Simulation summary

At the r2SCAN-D4//ωB97X-D3(BJ) level, the formation of SiH$_2$ClSiHI$_2$ from SiH$_2$I$_2$ and SiHCl via gas-phase insertion shows a reaction enthalpy at 298 K of -211.8 kJ/mol. At the ωB97M-V//ωB97X-D3(BJ) level, Ga(C$_2$H$_5$)$_3$ + CF$_3$ → Ga(CH$_3$CH)(C$_2$H$_5$)$_2$ + CHF$_3$ (abstraction, gas phase) shows a reaction enthalpy at 298 K of -54.0 kJ/mol, a Gibbs energy of reaction at 100 °C and 1 bar of -56.3 kJ/mol, a Gibbs energy of reaction at 200 °C and 1 bar of -57.0 kJ/mol, a Gibbs energy of reaction at 300 °C and 1 bar of -57.7 kJ/mol and a Gibbs energy of reaction at 400 °C and 1 bar of -58.4 kJ/mol.